Formula, Symmetry, Method, Result
Mn₁₀C₂N₃, "I4₁md, #109", r²SCAN+rVV10, magnetization M 0.25 μ_B/atom
bismuth scandium selenide (BiSc₂Se₅), "C2/m, #12", r²SCAN+rVV10, computed smallest valence-to-conduction band separation at the same k-point 1.11 eV
ordered Sc₀.₇₅Al₀.₂₅N, "R-3m, #166", r²SCAN, bulk elastic modulus 224 GPa
Zr₂Te₃F₂, "P-6m2, #187", r²SCAN+rVV10, volumetric mass density 6.12 g/cm^3; energy relative to competing phases 211 meV per atom; cohesive energy 4.96 eV per atom